1. indium monoiodide (Cmcm, orthorhombic): MACE-MPA-0 (machine-learned potential) lowest q = 0 optical phonon frequency ν_opt (minus sign if imaginary) 21.36 cm-1
2. Bi1 Sb1 Te3, 2D sheet, -1% biaxial strain in its plane: PBEsol lowest q = 0 optical phonon frequency ν_opt (minus sign if imaginary) 43.80 cm-1
3. ScInN2 (P4/mmm), at 1.5 GPa: SevenNet-0 (machine-learned potential) lowest q = 0 optical phonon frequency ν_opt (minus sign if imaginary) 153.1 cm-1
4. monoclinic nickel tungsten oxide: PBEsol (remark: not the ground state) lowest q = 0 optical phonon frequency ν_opt (minus sign if imaginary) 97.87 cm-1
5. Al3 Nb1 Pt1 Ru4 Ti1 (Amm2, orthorhombic): PET-OMat-S (machine-learned potential) lowest q = 0 optical phonon frequency ν_opt (minus sign if imaginary) 85.43 cm-1
6. GaAlN2 (P3m1): PET-MAD-S 1.6 (machine-learned potential) lowest q = 0 optical phonon frequency ν_opt (minus sign if imaginary) 120.5 cm-1
7. zirconium orthogermanate (P4̄m2, tetragonal): rigid-ion Morse (force field) lowest q = 0 optical phonon frequency ν_opt (minus sign if imaginary) -164.0 cm-1
8. Ag1 Co1 Cu2 (P6̄m2, hexagonal): PBEsol lowest q = 0 optical phonon frequency ν_opt (minus sign if imaginary) 58.26 cm-1
9. B1 Nb1 O4 (Cmmm, orthorhombic), on the lattice of BVO4: rev-vdW-DF2 lowest q = 0 optical phonon frequency ν_opt (minus sign if imaginary) -528.9 cm-1
10. ordered MoS₁.₅Te₀.₅ (P3m1, trigonal): PBE+D3(BJ) lowest q = 0 optical phonon frequency ν_opt (minus sign if imaginary) 34.69 cm-1
11. Ge1 Hf1 O6 Zn2 (R3, rhombohedral): MACE-MPA-0 (machine-learned potential) lowest q = 0 optical phonon frequency ν_opt (minus sign if imaginary) 48.25 cm-1
12. strontium titanium trioxide (Imma, orthorhombic), on the lattice of SrSnO3: PBEsol lowest q = 0 optical phonon frequency ν_opt (minus sign if imaginary) -286.9 cm-1, average ε∞ 6.643, polarization-averaged long-wavelength refractive index 2.577 [lab value: unstrained SrTiO3 (Pm-3m): refractive index = 2.41 (visible light); unstrained SrTiO3 (perovskite, Pm-3m): electronic permittivity = 5.2]
13. B12 C2 Ga1 (R3̄m, rhombohedral): PET-OMAD-S (machine-learned potential) lowest q = 0 optical phonon frequency ν_opt (minus sign if imaginary) 72.41 cm-1
14. C (R-3m), -0.8% biaxial strain in the (0001) plane: rev-vdW-DF2 lowest q = 0 optical phonon frequency ν_opt (minus sign if imaginary) 17.30 cm-1
15. iron dibromide, 2D sheet: PBEsol lowest q = 0 optical phonon frequency ν_opt (minus sign if imaginary) 92.84 cm-1
16. zinc-blende gallium(III) antimonide, +3% uniaxial strain along [111], other dimensions held: PBE lowest q = 0 optical phonon frequency ν_opt (minus sign if imaginary) 200.0 cm-1
17. wurtzite boron nitride, -2.25% biaxial strain in the (0001) plane, other dimensions held: PBEsol lowest q = 0 optical phonon frequency ν_opt (minus sign if imaginary) 472.3 cm-1
18. Ca1 Cd1 O2 (P4/mmm, tetragonal), +3.6% biaxial strain in the (001) plane, other dimensions held: LDA lowest q = 0 optical phonon frequency ν_opt (minus sign if imaginary) 115.8 cm-1
19. FeSi-type RuGe: LDA lowest q = 0 optical phonon frequency ν_opt (minus sign if imaginary) 119.0 cm-1
20. Al4 Fe1 Hg1 Se8 (F4̄3m, cubic): MACE-MPA-0 (machine-learned potential) lowest q = 0 optical phonon frequency ν_opt (minus sign if imaginary) 55.34 cm-1
21. As2 Mg4 Te1 (P4/mmm, tetragonal): MACE-MPA-0 (machine-learned potential) lowest q = 0 optical phonon frequency ν_opt (minus sign if imaginary) -30.43 cm-1
22. beta-moly disilicide: PET-OMat-S (machine-learned potential) lowest q = 0 optical phonon frequency ν_opt (minus sign if imaginary) 179.6 cm-1
23. Al2 Ir1 Rh1 (P4/mmm, tetragonal): PBE lowest q = 0 optical phonon frequency ν_opt (minus sign if imaginary) 128.8 cm-1
24. CePdSn (F-43m): r2SCAN lowest q = 0 optical phonon frequency ν_opt (minus sign if imaginary) 108.5 cm-1
25. Bi1 F5 In1 O1 (C2/m, monoclinic): SevenNet-0 (machine-learned potential) lowest q = 0 optical phonon frequency ν_opt (minus sign if imaginary) -78.48 cm-1
26. LiCuClBr (P3m1): PBE+U+SOC lowest q = 0 optical phonon frequency ν_opt (minus sign if imaginary) 42.55 cm-1
27. carborundum (P6₃/mmc, hexagonal), at 2 GPa: vdW-DF2 lowest q = 0 optical phonon frequency ν_opt (minus sign if imaginary) 38.28 cm-1
28. Au3 K3 Sb2 (R3̄m, rhombohedral), -0.75% uniaxial strain along [0001]: PBE lowest q = 0 optical phonon frequency ν_opt (minus sign if imaginary) 27.67 cm-1
29. ordered SnS₀.₂₅Se₁.₇₅ (C2, monoclinic): SevenNet-l3i5 (machine-learned potential) lowest q = 0 optical phonon frequency ν_opt (minus sign if imaginary) 22.98 cm-1
30. spinel titanium disulphide, +1.5% biaxial strain in the (001) plane: PBE lowest q = 0 optical phonon frequency ν_opt (minus sign if imaginary) -97.84 cm-1
31. ordered Hg₀.₅Cd₀.₅S (P4/mmm, tetragonal): PBE lowest q = 0 optical phonon frequency ν_opt (minus sign if imaginary) 46.07 cm-1
32. Hf3ZrSe8 (P-42m): SevenNet-l3i5 (machine-learned potential) lowest q = 0 optical phonon frequency ν_opt (minus sign if imaginary) -30.40 cm-1